Simulation summary

| Formula | Space group | Method | Result |
|---|---|---|---|
| Pt₃Ni | Pmm2, #25 | r²SCAN | ε″ (interband, 0.5 eV) 145; ε″ (interband, 0.75 eV) 85; ε″ (interband, 1 eV) 49; ε″ (interband, 1.25 eV) 36; ε″ (interband, 1.5 eV) 32; ε″ (interband, 2 eV) 20 |
| Sc₆SbAs₅ | C2/m, #12 | r²SCAN | worst-axis resistivity scaling figure of merit ρ0 × λ 52.3 ×10⁻¹⁶ Ω m² |
| KRaEuWO6 | F-43m | r²SCAN | average volume of potassium atoms by Bader partitioning 17.9 Å3; average volume of radium atoms by Bader partitioning 25.5 Å3; average volume of europium atoms by Bader partitioning 14.7 Å3; average volume of tungsten atoms by Bader partitioning 8.6 Å3; average volume of oxygen atoms by Bader partitioning 14.2 Å3 |
| PtY₅S₄ | I4/mmm, #139 | r²SCAN | absorption cross section per unit volume of a small sphere in water from 400 to 700 nm 37 μm²/μm³; absorption cross section per unit volume of a small sphere in water from 700 to 1350 nm 8.6 μm²/μm³ |
| Ca3RhAl3Si2 | P-62m | r²SCAN | elastic constant C11 116 GPa; elastic constant C12 51.4 GPa; elastic constant C13 52.0 GPa; elastic constant C33 149 GPa; elastic constant C44 66.8 GPa |
| V₄BaF₁₂ | I4/mmm, #139 | r2SCAN+U | calculated energy band gap 0.00 eV |
| ZnAg | Cm, #8 | r²SCAN | worst-axis resistivity scaling figure of merit ρ0 × λ 13.1 ×10⁻¹⁶ Ω m² |
| MnLi₂Br₅ | Cm, #8 | r2SCAN+U+rVV10 | magnetization M 0.00 μB per atom |
| Zr₅C₃As₂ | R3̄m, #166 | r²SCAN | occupied As 4p band center relative to the Fermi level -2.94 eV |
| FrLi2H3 | Cmcm | r²SCAN | closest Li–H contact distance 1.82 Å; closest Fr–H contact distance 3.35 Å |
| UNd₃O₆Cl₃ | P6₃/m, #176 | r²SCAN | average electron effective mass 5.80 m0 |
| Pd₂CaAsP | I4mm, #107 | r²SCAN | incompressibility 108 GPa |
| Ca₄BaSi₃ | P4/mmm, #123 | r²SCAN | average QTAIM charge of Ba 1.16 e; average QTAIM charge of Ca 1.30 e; average QTAIM charge of Si -2.12 e |
| Y₂LaAs₃ | P3̄m1, #164 | r2SCAN+rVV10 | average QTAIM charge of La 1.65 e; average QTAIM charge of Y 1.83 e; average QTAIM charge of As -1.77 e |
| CaZrAl4 | F-43m | r²SCAN | plasma frequency 3.29 eV; rms Fermi velocity ⟨v_F²⟩^(1/2) 3.49 ×10⁵ m/s; ρ0λ product 18.1 ×10⁻¹⁶ Ω m² |
| Hg₃B₂O₆ | R3̄c, #167 | r2SCAN+rVV10 | formation energy -1.45 eV/atom |
| Y3ScIn4 | P4/mmm | r²SCAN | density of states at the Fermi level 0.51 per eV per atom |
| La2MgN2I2 | I4/mmm | r2SCAN+rVV10 shifted to the HSE06 gap | calculated E_onset − Eg 0.92 eV; threshold energy for direct absorption of 10 per micrometer 3.32 eV; absorption coefficient at 589 nm from direct transitions 0.73 per μm; theoretical maximum power conversion efficiency of a 0.5 μm thick solar cell from direct absorption 10.3 % |
| AuRb₂H | Cmcm, #63 | r2SCAN+rVV10 | rubidium 4p occupation number per atom 6.0; normalized first moment of the occupied Rb 4p projected density of states about the VBM -11.89 eV; gold 5d occupation number per atom 9.9; normalized first moment of the occupied Au 5d projected density of states about the VBM -3.17 eV; hydrogen 1s occupation number per atom 1.6; normalized first moment of the occupied H 1s projected density of states about the VBM -1.84 eV |
| ZnAuNbTi | Pmmm, #47 | r²SCAN | Ti 3d contribution to N(EF) in states per eV per Ti atom 0.93; Nb 4d contribution to N(EF) in states per eV per Nb atom 1.26; Au 5d contribution to N(EF) in states per eV per Au atom 0.16; Zn 3d contribution to N(EF) in states per eV per Zn atom 0.022 |
| HfYBa₂O₆ | Fm3̄m, #225 | r²SCAN | ε″ (interband, 0.5 eV) 1.9; ε″ (interband, 0.75 eV) 0.63; ε″ (interband, 1 eV) 0.21; ε″ (interband, 1.25 eV) 0.45; ε″ (interband, 1.5 eV) 0.46; ε″ (interband, 2 eV) 0.11 |
| CsCaTmCl6 | P312 | r2SCAN+rVV10 | m*_DOS (electrons) 6.9 m0; effective density of states for electrons at room temperature 4.6e+20 cm^-3; spacing of the two lowest CBs 0.00 eV; hole eff. mass 8.7 m0; valence band DOS mass 16 m0; VB effective density of states at room temperature 1.6e+21 cm^-3 |
| CaB₅O₇F₃ | Cmc2₁, #36 | r²SCAN | calculated smallest valence-to-conduction band separation at the same k-point 7.56 eV |
| SnS2 | R-3m | r2SCAN+rVV10 shifted to the HSE06 gap | calculated E_onset − Eg 0.50 eV; threshold energy for direct absorption of 10 per micrometer 3.80 eV; absorption coefficient at 589 nm from direct transitions 0.00 per μm; theoretical maximum power conversion efficiency of a 0.5 μm thick solar cell from direct absorption 6.0 % |